Relaxed structures from a DFT study of the reaction Ta(NMe2)5 → Ta(NMe2)4* + NMe2* (dissociative adsorption) on bare α-quartz SiO2(0001), closed by siloxane bridges

They can include metastable forms, forms that only their symmetry keeps from distorting, and reference structures, such as a clean host or a free molecule. Many lattices were held, and may come from another functional. Learned potentials proposed many of the starting structures, and made any amorphous part.

A slab (10 C, 44 H, 5 N, 77 O, 35 Si and 1 Ta atoms), relaxed in r2SCAN+rVV10 with the first 56 atoms held:
172
Lattice="12.8783 0 0 -6.4392 11.153 0 0 0 30" pbc="T T F"
O 4.898 0.035 6
H 0.004 0.703 6.009
O 0.299 1.628 6
H 8.283 2.296 6.009
O 8.578 3.222 6
H 3.683 3.89 6.009
O 3.978 4.815 6
H -0.916 5.483 6.009
O -0.621 6.408 6
H 7.363 7.076 6.009
O 7.658 8.001 6
H 2.764 8.669 6.009
O 3.058 9.595 6
H -1.836 10.263 6.009
H 6.634 0.006 6.192
H 2.035 1.599 6.192
H 10.314 3.192 6.192
H 5.714 4.786 6.192
H 1.115 6.379 6.192
H -3.484 7.972 6.192
H 4.794 9.565 6.192
O 7.541 0.274 6.441
O 2.942 1.867 6.441
O -1.658 3.46 6.441
O 6.621 5.054 6.441
O 2.022 6.647 6.441
O -2.578 8.24 6.441
O 5.701 9.833 6.441
Si 4.106 0.968 7.098
Si -0.493 2.562 7.098
Si 7.786 4.155 7.098
Si 3.186 5.748 7.098
Si -1.413 7.342 7.098
Si 6.866 8.935 7.098
Si 2.267 10.528 7.098
O 9.677 0.514 7.697
O 5.077 2.107 7.697
O 0.478 3.7 7.697
O 8.757 5.293 7.697
O 4.157 6.887 7.697
O -0.442 8.48 7.697
O -5.042 10.073 7.697
O -0.869 1.538 8.291
O 7.41 3.131 8.291
O 2.81 4.724 8.291
O -1.789 6.317 8.291
O 6.49 7.911 8.291
O 1.891 9.504 8.291
O -2.709 11.097 8.291
Si 10.744 0.739 8.89
Si 6.144 2.333 8.89
Si 1.545 3.926 8.89
Si -3.054 5.519 8.89
Si 5.224 7.113 8.89
Si 0.625 8.706 8.89
Si -3.974 10.299 8.89
O 6.542 0.877 9.451
O 1.943 2.471 9.455
O 10.228 4.065 9.451
O 5.628 5.659 9.451
O 1.029 7.253 9.455
O -3.575 8.844 9.452
O 4.704 10.438 9.456
O 10.153 1.573 10.135
O 5.555 3.166 10.136
O 0.96 4.761 10.137
O -3.644 6.351 10.136
O 4.638 7.946 10.138
O 0.026 9.536 10.132
O -4.567 11.131 10.135
Si 1.86 1.48 10.718
Si 10.142 3.076 10.715
Si 5.544 4.669 10.715
Si 0.947 6.263 10.719
Si -3.657 7.854 10.716
Si 4.625 9.448 10.721
Si 0.018 11.038 10.712
O 7.707 0.232 11.676
O 0.549 1.586 11.669
O 3.106 1.834 11.686
O 8.827 3.192 11.66
O -1.491 3.43 11.684
O 4.226 4.781 11.658
O 6.787 5.024 11.688
O -0.368 6.368 11.666
O 2.188 6.625 11.691
O 7.908 7.959 11.665
O -2.412 8.214 11.683
O 3.314 9.549 11.673
O 5.869 9.812 11.689
O -1.293 11.149 11.663
Si 7.837 0.315 13.29
Si 0.51 1.436 13.296
Si 3.234 1.913 13.301
Si 8.786 3.029 13.285
Si -1.366 3.506 13.3
Si 4.185 4.623 13.283
Si 6.913 5.099 13.304
Si -0.411 6.215 13.291
Si 2.312 6.694 13.308
Si 7.867 7.807 13.291
Si -2.286 8.288 13.299
Si 3.272 9.398 13.299
Si 5.994 9.882 13.306
Si -1.33 10.996 13.289
O 8.872 1.473 13.676
O 4.268 3.071 13.691
O -0.336 4.663 13.707
O 7.946 6.255 13.707
O 3.346 7.847 13.717
O -1.252 9.443 13.703
O -5.852 11.037 13.713
O -1.761 6.87 13.847
O 3.765 0.499 13.856
O 6.385 0.6 13.924
O -0.839 2.091 13.856
O 1.781 2.196 13.935
O 7.441 3.682 13.856
O 10.057 3.788 13.927
O 2.838 5.273 13.851
O 5.455 5.384 13.925
O 0.857 6.973 13.937
O 6.52 8.463 13.851
O -3.741 8.57 13.929
O 1.923 10.055 13.854
O 4.541 10.16 13.941
H 5.842 2.199 15.917
H 9.833 2.102 16.148
H 5.495 3.926 16.106
H 9.793 5.199 16.12
H 5.667 6.946 16.066
H -3.33 6.955 16.125
H 8.101 1.916 16.506
C 5.502 2.968 16.629
H 7.345 7.159 16.606
C -3.035 6.092 16.746
H 4.462 2.715 16.9
C 6.32 7.016 16.949
C 9.089 2.023 16.956
H -1.981 6.259 17.03
H 4.178 5.548 17.215
H -1.686 3.534 17.379
H 9.324 1.096 17.504
H 6.01 7.919 17.501
N 6.348 3.039 17.795
N 9.14 3.184 17.824
N 6.212 5.829 17.777
H 6.573 0.927 17.885
N 8.997 5.961 17.906
C 4.812 5.625 18.114
H -4.129 8.061 18.147
C 10.518 3.393 18.24
Ta 7.659 4.495 18.341
C 6.315 1.787 18.525
H 4.678 4.717 18.705
H 4.43 6.479 18.696
C -3.835 7.163 18.715
H 10.889 2.515 18.792
H 5.307 1.596 18.929
H -2.274 4.268 18.887
H -2.814 7.341 19.09
H 7.019 1.798 19.362
H 8.377 7.082 19.578
N 7.607 4.463 20.321
H 9.064 2.96 20.535
H 6.137 5.957 20.5
C 8.418 3.589 21.149
C 6.734 5.294 21.129
H 6.048 4.68 21.732
H 7.785 2.933 21.766
H 9.052 4.172 21.835
H 7.318 5.915 21.825

A slab (10 C, 44 H, 5 N, 77 O, 35 Si and 1 Ta atoms), relaxed in r2SCAN+rVV10 with the first 56 atoms held:
172
Lattice="12.8783 0 0 -6.4392 11.153 0 0 0 30" pbc="T T F"
O 4.898 0.035 6
H 0.004 0.703 6.009
O 0.299 1.628 6
H 8.283 2.296 6.009
O 8.578 3.221 6
H 3.683 3.89 6.009
O 3.978 4.815 6
H -0.916 5.483 6.009
O -0.621 6.408 6
H 7.363 7.076 6.009
O 7.658 8.001 6
H 2.764 8.669 6.009
O 3.058 9.595 6
H -1.836 10.263 6.009
H 6.634 0.006 6.192
H 2.035 1.599 6.192
H 10.314 3.192 6.192
H 5.714 4.786 6.192
H 1.115 6.379 6.192
H -3.484 7.972 6.192
H 4.794 9.565 6.192
O 7.541 0.274 6.441
O 2.942 1.867 6.441
O -1.658 3.46 6.441
O 6.621 5.053 6.441
O 2.022 6.647 6.441
O -2.578 8.24 6.441
O 5.701 9.833 6.441
Si 4.106 0.968 7.098
Si -0.493 2.562 7.098
Si 7.786 4.155 7.098
Si 3.187 5.748 7.098
Si -1.413 7.341 7.098
Si 6.866 8.935 7.098
Si 2.267 10.528 7.098
O 9.677 0.513 7.697
O 5.077 2.107 7.697
O 0.478 3.7 7.697
O 8.757 5.293 7.697
O 4.157 6.887 7.697
O -0.442 8.48 7.697
O -5.042 10.073 7.697
O -0.869 1.538 8.291
O 7.41 3.131 8.291
O 2.81 4.724 8.291
O -1.789 6.317 8.291
O 6.49 7.911 8.291
O 1.891 9.504 8.291
O -2.709 11.097 8.291
Si 10.744 0.739 8.89
Si 6.144 2.333 8.89
Si 1.545 3.926 8.89
Si -3.054 5.519 8.89
Si 5.225 7.113 8.89
Si 0.625 8.706 8.89
Si -3.974 10.299 8.89
O 5.614 5.625 9.328
O 2.001 2.492 9.434
O 10.345 4.07 9.383
O 0.987 7.228 9.401
O 6.524 0.88 9.461
O 4.859 10.48 9.456
O -3.873 8.817 9.635
O 5.296 3.101 10.011
O 10.11 1.574 10.107
O 4.65 7.969 10.138
O 2.001 0.048 10.15
O 1.031 4.782 10.174
O -3.561 6.319 10.188
O 0.12 9.556 10.176
Si 5.363 4.602 10.534
Si 10.217 3.088 10.648
Si 2.013 1.547 10.729
Si 0.922 6.304 10.713
Si 4.801 9.478 10.717
Si -4.054 7.718 10.841
Si 0.045 11.069 10.751
O 6.691 4.678 11.423
O 8.907 3.389 11.522
O 4.093 4.987 11.464
O -0.436 6.37 11.611
O 7.421 7.197 11.554
O 3.527 9.842 11.647
O 7.687 0.467 11.685
O 0.709 1.65 11.68
O 3.257 1.99 11.68
O -1.421 3.298 11.658
O 2.076 6.896 11.697
O 6.12 9.617 11.662
O -1.255 11.076 11.724
O -3.236 8.289 12.11
Si 7.025 5.889 12.445
Si 8.678 3.663 13.102
Si 4.296 5.116 13.088
Si -0.516 6.182 13.234
Si 7.775 0.85 13.264
Si 0.712 1.435 13.293
Si 3.423 2.231 13.283
Si -1.332 3.366 13.277
O 8.187 5.196 13.349
O 5.657 5.98 13.328
Si 2.174 7.134 13.304
Si 6.323 9.763 13.277
Si 3.417 9.952 13.266
Si -1.324 10.948 13.354
O 7.718 2.442 13.588
O 4.269 3.575 13.629
Si -2.664 8.191 13.623
O -5.566 11.01 13.596
O -0.403 4.627 13.651
O 2.68 8.596 13.744
O 9.135 0.152 13.764
O 3.144 5.954 13.836
O -1.892 6.783 13.762
O -1.683 9.457 13.798
O 4.104 0.915 13.911
O -0.673 2.017 13.867
O 1.936 2.289 13.93
O 10.074 3.523 13.908
O 0.709 6.954 13.945
O 4.875 10.064 13.921
O 6.549 0.133 14.014
O 6.869 8.431 13.966
O -3.657 8.205 14.866
Si 7.685 8.225 15.383
H 10.435 0.605 15.814
N 7.317 6.707 16.024
H 5.247 7.062 15.952
H -3.144 10.231 15.992
H 8.046 4.742 16.127
H 5.708 5.36 16.081
H 9.292 5.999 16.096
H 4.133 9.366 16.246
O 7.402 9.477 16.333
C 5.962 6.376 16.414
C 8.303 5.75 16.483
H 4.337 0.326 16.7
C 10.8 0.821 16.825
H 11.403 1.728 16.774
H 2.239 2.062 16.911
H 0.896 3.217 16.873
C -2.702 10.58 16.921
C 4.372 9.639 17.284
H -1.999 9.809 17.278
N 5.142 10.87 17.349
H 9.918 1.017 17.457
C 1.476 2.544 17.525
H 5.821 6.415 17.506
H 8.355 5.709 17.582
H 4.923 8.807 17.731
H 3.418 9.742 17.826
Ta -5.767 10.729 17.83
N -3.725 10.866 17.901
N 0.624 1.555 18.155
H 1.976 3.173 18.278
H -0.898 2.973 18.587
H 3.84 1.283 18.785
C 3.313 0.355 19.059
C -0.307 2.182 19.074
H 11.872 1.449 19.483
H -4.134 8.867 19.485
N 6.831 9.742 19.52
H -2.381 10.845 19.528
H 2.56 0.601 19.811
H 0.234 2.649 19.912
H 4.861 10.375 19.887
H 7.463 7.828 20.147
C -5.038 8.86 20.093
C 5.629 9.747 20.335
H 5.226 8.729 20.444
H -4.78 9.172 21.116
H 5.847 10.124 21.345

A slab (10 C, 44 H, 5 N, 77 O, 35 Si and 1 Ta atoms), relaxed in r2SCAN+rVV10 with the first 56 atoms held:
172
Lattice="12.8783 0 0 -6.4392 11.153 0 0 0 30" pbc="T T F"
O 4.898 0.035 6
H 0.004 0.703 6.009
O 0.299 1.628 6
H 8.283 2.296 6.009
O 8.578 3.221 6
H 3.683 3.89 6.009
O 3.978 4.815 6
H -0.916 5.483 6.009
O -0.621 6.408 6
H 7.363 7.076 6.009
O 7.658 8.001 6
H 2.764 8.669 6.009
O 3.058 9.595 6
H -1.836 10.263 6.009
H 6.634 0.006 6.192
H 2.035 1.599 6.192
H 10.314 3.192 6.192
H 5.714 4.786 6.192
H 1.115 6.379 6.192
H -3.484 7.972 6.192
H 4.794 9.565 6.192
O 7.541 0.274 6.441
O 2.942 1.867 6.441
O -1.658 3.46 6.441
O 6.621 5.053 6.441
O 2.022 6.647 6.441
O -2.578 8.24 6.441
O 5.701 9.833 6.441
Si 4.106 0.968 7.098
Si -0.493 2.562 7.098
Si 7.786 4.155 7.098
Si 3.187 5.748 7.098
Si -1.413 7.341 7.098
Si 6.866 8.935 7.098
Si 2.267 10.528 7.098
O 9.677 0.513 7.697
O 5.077 2.107 7.697
O 0.478 3.7 7.697
O 8.757 5.293 7.697
O 4.157 6.887 7.697
O -0.442 8.48 7.697
O -5.042 10.073 7.697
O -0.869 1.538 8.291
O 7.41 3.131 8.291
O 2.81 4.724 8.291
O -1.789 6.317 8.291
O 6.49 7.911 8.291
O 1.891 9.504 8.291
O -2.709 11.097 8.291
Si 10.744 0.739 8.89
Si 6.144 2.333 8.89
Si 1.545 3.926 8.89
Si -3.054 5.519 8.89
Si 5.225 7.113 8.89
Si 0.625 8.706 8.89
Si -3.974 10.299 8.89
O 5.609 5.625 9.334
O 2.002 2.494 9.438
O 10.351 4.07 9.376
O 0.98 7.227 9.404
O 6.549 0.888 9.462
O 4.856 10.48 9.457
O -3.876 8.815 9.634
O 5.283 3.097 10.005
O 2.002 0.048 10.15
O 10.109 1.576 10.106
O 4.643 7.968 10.134
O 1.025 4.783 10.172
O -3.552 6.32 10.191
O 0.124 9.561 10.175
Si 5.347 4.596 10.534
Si 10.22 3.091 10.642
Si 2.012 1.545 10.73
Si 0.909 6.303 10.716
Si 4.803 9.475 10.716
Si 0.072 11.076 10.749
Si -4.069 7.714 10.837
O 6.669 4.66 11.434
O 8.908 3.404 11.509
O 4.079 4.984 11.466
O 7.396 7.176 11.518
O -0.453 6.371 11.611
O 6.133 9.605 11.647
O 7.724 0.45 11.687
O 0.707 1.642 11.68
O 3.257 1.983 11.683
O -1.418 3.295 11.653
O 2.06 6.896 11.702
O 3.54 9.837 11.658
O -1.23 11.115 11.717
O -3.282 8.291 12.124
Si 7.007 5.886 12.438
Si 8.678 3.67 13.09
Si 4.28 5.114 13.091
Si -0.537 6.189 13.236
Si 7.809 0.843 13.266
Si 0.706 1.417 13.291
Si 3.424 2.219 13.286
Si -1.332 3.365 13.272
O 8.179 5.202 13.337
O 5.645 5.974 13.336
Si 2.156 7.136 13.308
Si 6.344 9.724 13.263
Si 3.432 9.937 13.279
Si -1.295 10.959 13.343
O 7.733 2.438 13.575
O 4.253 3.574 13.634
Si -2.664 8.218 13.62
O -5.574 10.992 13.59
O -0.416 4.634 13.652
O 2.657 8.599 13.747
O -1.636 9.451 13.739
O 9.173 0.153 13.778
O 3.127 5.953 13.836
O -1.917 6.794 13.764
O 4.121 0.909 13.915
O -0.675 2.015 13.863
O 1.935 2.264 13.929
O 10.072 3.533 13.898
O 0.689 6.96 13.946
O 6.937 8.386 13.915
O 4.897 9.987 13.924
O 6.576 0.134 14.013
O -3.619 8.317 14.898
Si 7.709 8.224 15.369
H 9.352 5.91 15.802
H 8.06 4.72 16.016
N 7.439 6.728 16.099
C 8.43 5.701 16.345
O 7.206 9.446 16.273
H -1.898 9.885 16.284
H 1.504 2.688 16.443
H 5.742 5.507 16.361
H 4.882 9.57 16.366
H 5.436 7.245 16.491
H 3.772 0.285 16.648
H 0.035 1.712 16.641
C 6.157 6.457 16.724
H 3.927 11.03 16.675
C -2.281 10.52 17.095
C 0.866 2.175 17.175
C 4.502 10.219 17.152
H 8.665 5.624 17.418
H -2.487 7.931 17.431
H -1.421 10.776 17.735
H 6.246 6.393 17.819
H 3.79 9.649 17.774
N 1.625 1.177 17.916
H 0.459 2.937 17.856
N -3.311 9.83 17.856
Ta -5.272 10.403 17.949
N 5.589 10.741 17.947
H 3.391 2.336 17.983
C -2.801 8.542 18.291
H 10.912 1.275 18.559
C 2.71 1.795 18.657
H -3.562 7.986 18.842
H -1.917 8.657 18.94
C 11.501 0.452 18.991
H 3.292 1.046 19.194
H 2.318 2.523 19.383
H 12.307 0.886 19.588
H 5.579 8.795 19.556
H 4.394 11.053 19.672
N -5.372 9.61 19.781
C 6.377 8.855 20.298
H -3.46 10.23 20.401
H 6.681 7.831 20.565
C -4.337 9.716 20.794
H -4.021 8.723 21.151
H 5.973 9.321 21.21
H -4.707 10.272 21.668

A slab (10 C, 44 H, 5 N, 77 O, 35 Si and 1 Ta atoms), relaxed in r2SCAN+rVV10 with the first 56 atoms held:
172
Lattice="12.8783 0 0 -6.4392 11.153 0 0 0 30" pbc="T T F"
O 4.898 0.035 6
H 0.004 0.703 6.009
O 0.299 1.628 6
H 8.283 2.296 6.009
O 8.578 3.221 6
H 3.683 3.89 6.009
O 3.978 4.815 6
H -0.916 5.483 6.009
O -0.621 6.408 6
H 7.363 7.076 6.009
O 7.658 8.001 6
H 2.764 8.669 6.009
O 3.058 9.595 6
H -1.836 10.263 6.009
H 6.634 0.006 6.192
H 2.035 1.599 6.192
H 10.314 3.192 6.192
H 5.714 4.786 6.192
H 1.115 6.379 6.192
H -3.484 7.972 6.192
H 4.794 9.565 6.192
O 7.541 0.274 6.441
O 2.942 1.867 6.441
O -1.658 3.46 6.441
O 6.621 5.053 6.441
O 2.022 6.647 6.441
O -2.578 8.24 6.441
O 5.701 9.833 6.441
Si 4.106 0.968 7.098
Si -0.493 2.562 7.098
Si 7.786 4.155 7.098
Si 3.187 5.748 7.098
Si -1.413 7.341 7.098
Si 6.866 8.935 7.098
Si 2.267 10.528 7.098
O 9.677 0.513 7.697
O 5.077 2.107 7.697
O 0.478 3.7 7.697
O 8.757 5.293 7.697
O 4.157 6.887 7.697
O -0.442 8.48 7.697
O -5.042 10.073 7.697
O -0.869 1.538 8.291
O 7.41 3.131 8.291
O 2.81 4.724 8.291
O -1.789 6.317 8.291
O 6.49 7.911 8.291
O 1.891 9.504 8.291
O -2.709 11.097 8.291
Si 10.744 0.739 8.89
Si 6.144 2.333 8.89
Si 1.545 3.926 8.89
Si -3.054 5.519 8.89
Si 5.225 7.113 8.89
Si 0.625 8.706 8.89
Si -3.974 10.299 8.89
O 5.609 5.624 9.333
O 2.002 2.494 9.438
O 10.35 4.07 9.375
O 0.982 7.228 9.403
O 6.546 0.888 9.465
O 4.855 10.48 9.459
O -3.876 8.815 9.635
O 5.283 3.097 10.004
O 10.109 1.575 10.105
O 4.645 7.969 10.135
O 2.002 0.048 10.15
O 1.026 4.783 10.172
O -3.552 6.32 10.191
O 0.123 9.56 10.175
Si 5.347 4.596 10.533
Si 10.22 3.09 10.641
Si 2.013 1.545 10.731
Si 0.912 6.304 10.715
Si 4.803 9.476 10.718
Si -4.067 7.715 10.838
Si 0.068 11.075 10.751
O 6.67 4.661 11.43
O 8.907 3.399 11.508
O 4.077 4.981 11.464
O 7.398 7.179 11.521
O -0.45 6.373 11.611
O 7.719 0.449 11.69
O 0.708 1.642 11.681
O 3.257 1.983 11.683
O -1.418 3.297 11.651
O 2.063 6.897 11.702
O 6.131 9.611 11.651
O 3.539 9.836 11.661
O -1.234 11.109 11.72
O -3.277 8.289 12.125
Si 7.008 5.885 12.436
Si 8.678 3.668 13.088
Si 4.281 5.113 13.089
Si -0.534 6.19 13.235
Si 7.804 0.843 13.268
Si 0.708 1.421 13.293
Si 3.424 2.221 13.286
Si -1.332 3.367 13.269
O 8.181 5.2 13.332
O 5.645 5.976 13.331
Si 2.16 7.135 13.308
Si 6.341 9.733 13.267
Si 3.431 9.938 13.282
Si -1.301 10.957 13.346
O 7.733 2.438 13.577
O 4.257 3.573 13.633
O -0.412 4.634 13.649
Si -2.665 8.214 13.623
O -5.573 10.997 13.597
O -1.643 9.451 13.749
O 9.165 0.15 13.782
O 3.128 5.95 13.836
O -1.913 6.792 13.766
O 2.665 8.596 13.752
O 4.116 0.909 13.916
O -0.676 2.017 13.862
O 1.935 2.271 13.929
O 10.073 3.535 13.895
O 0.692 6.961 13.946
O 6.926 8.394 13.92
O 4.895 10.001 13.928
O 6.569 0.136 14.016
O -3.624 8.301 14.898
Si 7.702 8.195 15.363
H 9.357 5.897 15.847
H 8.084 4.679 16.017
N 7.411 6.668 16.018
H 5.752 5.39 16.215
H 5.366 7.115 16.232
C 8.412 5.675 16.345
O 7.222 9.39 16.314
H -1.87 9.98 16.291
H 4.901 9.487 16.418
H 1.523 2.681 16.476
H 0.07 1.669 16.605
C 6.099 6.374 16.562
H 3.814 0.366 16.737
H 3.939 10.951 16.678
C -2.249 10.575 17.133
C 0.867 2.148 17.177
C 4.515 10.158 17.182
H -2.495 7.966 17.336
H 8.592 5.622 17.43
H 6.101 6.364 17.663
H 0.411 2.896 17.844
H 3.803 9.604 17.818
H -1.387 10.787 17.788
N 1.615 1.162 17.943
N -3.287 9.857 17.853
Ta -5.26 10.383 17.968
N 5.597 10.708 17.966
H 3.348 2.361 18.096
C -2.792 8.543 18.225
H 10.939 1.27 18.537
C 2.655 1.793 18.734
H -3.557 7.974 18.759
H -1.902 8.616 18.872
C 11.499 0.436 18.989
H 3.234 1.047 19.281
H 2.22 2.498 19.457
H 12.296 0.858 19.608
H 5.589 8.805 19.591
H 4.361 11.055 19.653
N -5.343 9.581 19.796
C 6.402 8.832 20.316
H -3.416 10.165 20.411
H 6.695 7.796 20.549
C -4.29 9.642 20.796
H -3.976 8.634 21.11
H 6.028 9.279 21.249
H -4.647 10.165 21.696

A slab (10 C, 44 H, 5 N, 77 O, 35 Si and 1 Ta atoms), relaxed in r2SCAN+rVV10 with the first 56 atoms held:
172
Lattice="12.8783 0 0 -6.4392 11.153 0 0 0 30" pbc="T T F"
O 4.898 0.035 6
H 0.004 0.703 6.009
O 0.299 1.628 6
H 8.283 2.296 6.009
O 8.578 3.222 6
H 3.683 3.89 6.009
O 3.978 4.815 6
H -0.916 5.483 6.009
O -0.621 6.408 6
H 7.363 7.076 6.009
O 7.658 8.001 6
H 2.764 8.669 6.009
O 3.058 9.595 6
H -1.836 10.263 6.009
H 6.634 0.006 6.192
H 2.035 1.599 6.192
H 10.314 3.192 6.192
H 5.714 4.786 6.192
H 1.115 6.379 6.192
H -3.484 7.972 6.192
H 4.794 9.565 6.192
O 7.541 0.274 6.441
O 2.942 1.867 6.441
O -1.658 3.46 6.441
O 6.621 5.054 6.441
O 2.022 6.647 6.441
O -2.578 8.24 6.441
O 5.701 9.833 6.441
Si 4.106 0.968 7.098
Si -0.493 2.562 7.098
Si 7.786 4.155 7.098
Si 3.186 5.748 7.098
Si -1.413 7.342 7.098
Si 6.866 8.935 7.098
Si 2.267 10.528 7.098
O 9.677 0.514 7.697
O 5.077 2.107 7.697
O 0.478 3.7 7.697
O 8.757 5.293 7.697
O 4.157 6.887 7.697
O -0.442 8.48 7.697
O -5.042 10.073 7.697
O -0.869 1.538 8.291
O 7.41 3.131 8.291
O 2.81 4.724 8.291
O -1.789 6.317 8.291
O 6.49 7.911 8.291
O 1.891 9.504 8.291
O -2.709 11.097 8.291
Si 10.744 0.739 8.89
Si 6.144 2.333 8.89
Si 1.545 3.926 8.89
Si -3.054 5.519 8.89
Si 5.224 7.113 8.89
Si 0.625 8.706 8.89
Si -3.974 10.299 8.89
O 6.603 0.886 9.445
O 1.928 2.448 9.401
O 1.02 7.237 9.423
O -3.493 8.857 9.409
O 10.225 4.077 9.47
O 4.71 10.478 9.533
O 5.512 5.669 9.552
O 10.118 1.588 10.115
O 5.515 3.144 10.119
O -3.635 6.377 10.134
O 4.642 8.001 10.117
O -4.658 11.096 10.101
O 1.027 4.758 10.166
O 0.092 9.543 10.154
Si 1.839 1.454 10.656
Si 10.13 3.075 10.721
Si 0.984 6.277 10.71
Si -3.558 7.89 10.682
Si 0.094 11.056 10.712
Si 5.455 4.608 10.798
Si 4.643 9.465 10.779
O 5.215 0.003 11.642
O 0.555 1.647 11.63
O 3.137 1.689 11.563
O 6.851 4.961 11.599
O -0.353 6.324 11.63
O 8.038 8.135 11.649
O -2.282 8.217 11.619
O 7.769 0.257 11.706
O 8.837 3.21 11.696
O -1.496 3.402 11.689
O 2.182 6.761 11.69
O 3.366 9.523 11.79
O 5.901 9.791 11.753
O 4.291 4.651 11.884
H 4.386 6.647 12.248
H 6.051 7.048 12.171
C 5.235 6.875 12.871
Si 3.349 1.822 13.157
Si 7.062 5.193 13.164
Si -0.411 6.161 13.248
Si -2.112 8.286 13.231
Si 7.854 0.393 13.323
Si 0.598 1.536 13.256
Si 8.808 3.1 13.321
Si -1.346 3.496 13.297
Si 2.257 6.714 13.321
Si 8.079 7.955 13.268
Si -1.266 10.966 13.259
Si 3.279 9.434 13.419
Si 6.097 9.961 13.354
O 4.513 2.852 13.454
O 8.106 6.359 13.54
H 5.087 7.736 13.476
O -1.04 9.408 13.625
O 0.653 0 13.701
Si 4.185 4.45 13.737
O -0.29 4.628 13.675
O 2.777 5.28 13.741
O 3.762 0.373 13.765
O 8.857 1.564 13.752
O 1.927 2.257 13.814
N 5.529 5.75 13.841
O -1.765 6.818 13.784
O 6.386 0.64 13.925
O -0.764 2.116 13.871
O 7.491 3.829 13.89
O 0.791 6.956 13.933
O 3.103 7.929 13.946
O -3.515 8.66 13.911
O 10.101 3.821 13.955
O 6.853 8.685 13.98
O 4.64 10.062 14.039
O 1.996 10.204 13.963
C 5.709 6.25 15.257
H 6.399 7.082 15.274
O 4.148 4.173 15.399
H 1.65 4.379 15.428
H 4.74 6.568 15.637
H 6.085 5.427 15.859
H 7.717 2.468 16.04
H 0.438 3.415 16.292
H 6.287 1.489 16.391
C 1.203 4.205 16.4
H 2.344 1.409 16.477
H -3.048 11.133 16.584
H 0.662 5.119 16.708
C 6.989 2.205 16.819
H 8.023 4.571 16.964
C 2.983 0.833 17.148
Ta 4.236 3.598 17.221
N 6.303 3.389 17.309
N 2.205 3.831 17.367
H 7.558 1.703 17.62
N 4.051 1.663 17.685
C 7.304 4.333 17.767
H 3.13 6.305 17.852
H 2.359 0.424 17.958
H 5.324 0.032 18.148
H 6.844 5.265 18.099
C 4.857 0.908 18.624
H 0.863 2.725 18.57
C 1.575 3.563 18.645
H 7.902 3.927 18.601
N 4.444 4.91 18.721
C 3.703 6.155 18.77
H 4.38 7.014 18.901
H 5.649 1.528 19.046
H 1.003 4.435 19.003
H 4.232 0.535 19.449
H 2.315 3.307 19.408
H 2.995 6.167 19.614
H 5.715 3.741 19.917
C 5.144 4.669 19.966
H 5.842 5.485 20.211
H 4.431 4.592 20.803
